Simulation summary

Within rev-vdW-DF2, the N-covered (4.4 atoms/nm²), Al/Co-terminated CoAl(110) surface with one C adatom added (surface cell area 0.91 nm²) (remark: the program warned about an electronic state) is found to have a shortest C–Co bond length between adsorbate and surface of 1.74 Å and a shortest C–Al bond length between adsorbate and surface of 2.22 Å.